formula & space group & system & functional & distance between Rh and its 4 nearest O neighbours [Å] & Rh–O bond-stretching stiffness for each of the 4 O atoms closest to Rh [eV/Å²] & 5th to 6th shortest Rh–O interatomic distance [Å] & bond-stretching force constant k between Rh and its 5th through 6th closest O atoms [eV/Å²] \\
\hline
beta-Ga2O3 & C2/m & Rh on Ga's site, octahedral Ga site, neutral & PBEsol & 2.02 & 10.1 & 2.05 & 8.0 \\